Computed values

According to r²SCAN, Fe5Al4Si in No. 123 has a density of 5.71 g/cm³, an energy above competing phases of 28 meV/atom, a cohesive energy of 4.47 eV/atom and a states at Fermi level of 0.39 per eV per atom.
At the r²SCAN level, CaHg2Bi in I4/mmm shows a shear modulus of 11 GPa and a Young's modulus of 30 GPa.
At the HSE06 level, BaAu2SiS4 in No. 23 shows a calculated band gap of 1.92 eV.
According to r2SCAN+rVV10, NaInS2 in No. 166 has a density of 4.06 g/cm³, an energy above competing phases of -81 meV/atom and a cohesive energy of 3.60 eV/atom.
At the r2SCAN+rVV10 level, lithium zinc thiophosphate in No. 82 shows a density of 2.63 g/cm³, an energy above competing phases of -2 meV/atom and a cohesive energy of 3.52 eV/atom.
At the r²SCAN level, MgZr3Zn4 in No. 139 shows a magnetic moment of 0.00 μB/atom.
At the the Boltzmann equation for a metal (on r2SCAN's electron-phonon coupling, with PBEsol's spin-orbit correction) level, YbIn3 in No. 221 shows a ratio of the highest to the lowest resistivity by direction in r2SCAN, with any correction for spin-orbit coupling of 1.00.
According to r²SCAN, Ba3Cr2Se6 in No. 167 has a gain of a spin spiral over the lowest collinear order of 0.2 meV per magnetic atom.
According to r²SCAN, Co2AlSi2 in P-3m1 has a rise of the highest Raman-active line for 1% of linear compression of 21.2 cm⁻¹.
At the spin-polarised G0W0@r2SCAN level, V2Si2O7 in No. 2 (start: r²SCAN) shows a margin from the conduction edge up to the lowest empty d level by G0W0 from r2SCAN of 0.00 eV.
At the Meep, on r2SCAN level, PbSi3 in No. 115 shows a contrast of the mask's dense lines of 91.6 % and a mask's difference in best focus between two pitches of 15.1 nm.
At the PBEsol, for the best-conducting or the mean polarisation level, Sc2ZrN3 in Immm (wavelength: 633, thickness: 10) shows an energy of the lowest plasmon for the best-conducting or the mean polarisation of 1.89 eV.
According to HSE06, Hf2TiO6 in P42/mnm has a calculated least direct gap of 4.38 eV and a calculated band gap with spin-orbit coupling of 4.35 eV.
At the r2SCAN, with independent particles level, Sr3Ag4Ga4 in Immm (gap: HSE06, wavelength: 365, period: 100, width: 30, height: 150) shows a film's refractive index n at 365 nm of 1.11 and a film's extinction coefficient k at 365 nm of 1.50.
According to r2SCAN+rVV10, the (100) face of Ti3NbO8 in No. 10 has a surface energy of 1.12 J/m2.
According to r²SCAN, Cd2FeSbO6 in No. 14 has a density of 7.22 g/cm³, an energy above competing phases of 18 meV/atom and a cohesive energy of 4.15 eV/atom.